We ran ωB97X-D3(BJ) on the reactant complex of the gas-phase oxidative addition NbHCp2 + N2H4 → NbH(NH2)2Cp2 (triplet) and found that its N-N distance (bond that the reaction breaks) is 1.43 Å, its N-N Mayer bond order (bond that the reaction breaks) is 1.11, its Nb-N distance (shorter bond that the reaction forms) is 3.75 Å, its Nb-N Mayer bond order (shorter bond that the reaction forms) is 0.03, its Nb-N distance (longer bond that the reaction forms) is 3.96 Å and its Nb-N Mayer bond order (longer bond that the reaction forms) is 0.00.